When neutral V(Si) (next to 1 Ge and 3 Si) in triclinic ordered Sn0.6Ge0.1Si0.3 (space group #1) (30-atom cell) is calculated with PBEsol (remark: doubtful: a label or description may not fit the structure that was computed), the density of states within about 0.4 eV of the Fermi level is 0.264 states/eV per atom.